First-principles data

Meep, on r2SCAN gives PrPt2 (Fd-3m) a photomask dense-line image contrast of 95.2 % and a mask ΔBF between two pitches of 6.6 nm.

r2SCAN gives MnP-type PdGe (Pnma, No. 62) a ΔE_f of -0.42 eV atom⁻¹.

r2SCAN gives Na3CdIn (P21/m) a phonon-limited resistivity at 300 K along the most conductive direction (r2SCAN, with any spin-orbit correction) of 17.32 μΩ-cm.

r2SCAN+rVV10 gives HgCdPCl (Pmma, No. 51) a ΔE_f of -0.55 eV atom⁻¹.

r2SCAN predicts that Sr2Ag5Cd5 (Pmmm, No. 47) has an intraband plasma energy at the r2SCAN level of 6.14 eV, an electrical resistivity of a square nanowire 8 nm wide at 300 K (r2SCAN) of 17.5 μΩ-cm, a ρ_ph(77 K) from Ziman's formula with r2SCAN of 2.80 μΩ-cm, a Drude scattering time τ at 300 K of 10.3 fs, a temperature coefficient of the phonon-limited resistivity at 300 K in r2SCAN of 0.341 % per K and a maximum-to-minimum directional resistivity ratio from the r²SCAN functional of 1.69.

PBEsol predicts that YGe3(021) (Cmcm, No. 63) has a surface energy σ of 1.00 J/m2.

r2SCAN predicts that Cu3In2GaSe6 (C2, No. 5) has a lattice thermal conductivity along the a axis at 300 K from the Boltzmann transport equation with r2SCAN of 5.39 W/m-K, a lattice thermal cond. κ_latt ∥ b (T = 300 K, r2SCAN, Boltzmann eq.) of 5.75 W/m-K, a r2SCAN BTE lattice thermal conductivity along c at 300 K of 5.72 W/m-K, a phonon mean free path at 50% cumulative lattice thermal conductivity at 300 K (BTE, r2SCAN) of 227.9 nm, a direction-averaged phonon thermal conductivity of the isotopically pure crystal at 300 K from the Boltzmann transport equation with r2SCAN of 5.64 W/m-K and a 4-phonon to total scattering rate ratio for heat-carrying modes (phonon BTE, r2SCAN, 300 K) of 15.7 %.

r2SCAN+rVV10 gives Hg2CdTe3 (Cc, No. 9) a phonon mean free path at 50% cumulative lattice thermal conductivity at 300 K (BTE, r2SCAN) of 17.4 nm and a 4-phonon to total scattering rate ratio for heat-carrying modes (phonon BTE, r2SCAN, 300 K) of 43.6 %.

PBEsol gives the (201) surface of ZrMo7 (P4/mmm) a WF of 4.00 eV.

Boltzmann equation in r2SCAN gives CdSb2O6 (P-31m) a fraction of the phonon thermal conductivity carried by interband tunneling at 300 K (r2SCAN BTE) of 2.10 %, a κ_L anisotropy (max/min) at 300 K from the r²SCAN phonon BTE of 2.02, a smallest principal value of the lattice thermal conductivity tensor at 300 K from the Boltzmann transport equation with r²SCAN of 5.78 W/m-K, a mean relative phonon linewidth at 300 K (BTE, r2SCAN) of 1.05 % and a r2SCAN direction-averaged lattice thermal conductivity κ_L at 300 K of 9.71 W/m-K.

r2SCAN gives Sc3GeSe2 (Immm, No. 71) a mass density of 4.90 g/cm3, a formation energy with respect to competing phases of -19 meV/atom, an E_coh of 5.11 eV atom⁻¹ and a DOS(E_F) of 0.31 per eV per atom.

r2SCAN gives GeMo2O8 (P2/c, No. 13) a modulus of rigidity of 68 GPa and a Young's modulus of elasticity of 174 GPa.